Calculated properties

Task: estimate the PET-MAD-S 1.6 (machine-learned potential) result for Cu₆S₄Se₄SnTe in Imm2, No. 44.
Answer: formation energy -0.17 eV per atom

Task: estimate the DFT (PBEsol) result for TaCu in Cmcm.
Answer: bulk modulus 193 GPa

Task: estimate the HSE06 hybrid DFT result for AlBN₂ in Pc, No. 7 (+1.5% [001] uniaxial strain, lateral dimensions fixed).
Answer: theoretical band gap 3.85 eV

Task: estimate the HSE06 hybrid DFT result for zinc molybdenum nitride (ZnMoN₂) in P6₃/mmc, No. 194.
Answer: theoretical band gap 0.94 eV

Q: What does SevenNet-l3i5 (machine-learned potential) give for cesium rubidium cobalt oxide (CsRb₃Co₂O₄) in Amm2, No. 38?
A: The lowest optical phonon at the zone centre (negative if imaginary) is 42.39 cm⁻¹.

Task: estimate the r2SCAN meta-GGA result for Mo₃Ag₂Cu₃ intermetallic in Amm2, No. 38 (lattice fixed to that of Mo₃Rh₂Cu₃).
Answer: density of states within about 0.2 eV of the Fermi level 0.530 states/eV per atom

Task: estimate the HSE06 hybrid DFT result for MgNaO₄Sb in I4̄, No. 82 (at 20 GPa).
Answer: volume 11.4 Å³ per atom

Task: estimate the HSE06 hybrid DFT result for A15 PdTi₃.
Answer: volume 15.9 Å³ per atom

Q: What does DFT (PBEsol) give for mercury cadmium selenide (HgCd₄Se₅) in I4̄, No. 82?
A: The bulk modulus is 52 GPa.

Task: estimate the r2SCAN+D3(BJ) result for Pt₄S₃Se₅ in P3m1, No. 156 (+2% (0001) biaxial strain) (remark: without LO-TO splitting).
Answer: highest zone-center phonon 311 cm⁻¹

Q: What does rVV10 give for Ta2AgF12 in P-1?
A: The formation energy is -2.90 eV per atom.

Q: What does HSE06 hybrid DFT give for Al2B2N2SbAs in Cm?
A: The volume is 13.3 Å³ per atom.